Simulation summary

With GFN1-xTB (tight binding), we obtain for alpha-Ga$_2$O$_3$ (R$\bar{3}$c) ((10$\bar{1}$0) in-plane biaxial strain of +2.4%) an E$_{strain}$ of 4.593 meV per atom and a half-trace of the in-plane stress tensor (compression negative) of 2.368 GPa. With PET-MAD-S 1.6+D3(BJ) (machine-learned potential), we obtain for Ba3Ti2O7 (Imm2) (-2% biaxial strain in the (010) plane) an E$_{strain}$ of 7.934 meV per atom and a half-trace of the in-plane stress tensor (compression negative) of -4.976 GPa. Calculations on VSCl (C2/m) (-0.8% uniaxial strain along [010]) with rev-vdW-DF2 yield an E$_{strain}$ of 0.621 meV per atom and an axial stress under uniaxial loading (tensile positive) of -0.890 GPa. Calculations on monoclinic BaNb$_4$O$_{12}$Sr (P2/m) ((100) in-plane biaxial strain of -2.4%) with r2SCAN yield an E$_{strain}$ of 9.192 meV per atom and a half-trace of the in-plane stress tensor (compression negative) of -4.306 GPa. Calculations on triclinic La$_4$Ni$_3$O$_{10}$Pt (P$\bar{1}$) ((001) in-plane biaxial strain of -2%) with SevenNet-l3i5 (machine-learned potential) yield an E$_{strain}$ of 5.343 meV per atom and a half-trace of the in-plane stress tensor (compression negative) of -3.187 GPa. Calculations on monoclinic ordered In$_{0.75}$Al$_{0.25}$Sb (P2/m) (shear strain of +1.2% between the [100] and [010] directions) with PET-MAD-S 1.6 (machine-learned potential) yield an E$_{strain}$ of 0.295 meV per atom and a τ$_{shear}$ of 0.306 GPa. Calculations on tetragonal Ag$_2$Cs$_3$I (P4/mmm) (under uniaxial strain of +1.5% in the [100] direction) with MACE-MPA-0 (machine-learned potential) yield an E$_{strain}$ of 0.537 meV per atom and an axial stress under uniaxial loading (tensile positive) of 0.240 GPa. With PET-MAD-S 1.6 (machine-learned potential), we obtain for rock-salt CdO ((110) in-plane biaxial strain of -1%) an E$_{strain}$ of 1.797 meV per atom and a half-trace of the in-plane stress tensor (compression negative) of -2.221 GPa. With PBEsol, we obtain for tetragonal F$_4$Pt (I4$_1$md) ([110] axis strained by +1.5%, remaining dimensions unchanged) (remark: doubtful: the cell may not be fully relaxed) an E$_{strain}$ of 0.062 meV per atom and an axial stress under uniaxial loading (tensile positive) of 1.123 GPa. Calculations on Ba2Cu2PAs (P-6m2) (+3% biaxial strain in the (10-10) plane, other dimensions held) with r2SCAN (remark: doubtful) yield an E$_{strain}$ of 17.35 meV per atom. Calculations on orthorhombic Cu$_2$GeHgSe$_2$Te$_2$ (Amm2) (under uniaxial strain of +2.4% in the [100] direction) with GAM yield an E$_{strain}$ of 2.192 meV per atom and an axial stress under uniaxial loading (tensile positive) of 1.071 GPa. Calculations on Cu2ZnSnSe4 (I-42m) (+6.75% shear strain between [110] and [001]) with SG4 yield an E$_{strain}$ of 10.73 meV per atom and a τ$_{shear}$ of 2.253 GPa.